Simulation summary

Calculations on Mg2ZrTiO6 (space group P4/mmm) with rigid-ion Morse (force field) yield a volume per atom of 12.7 Å3/atom.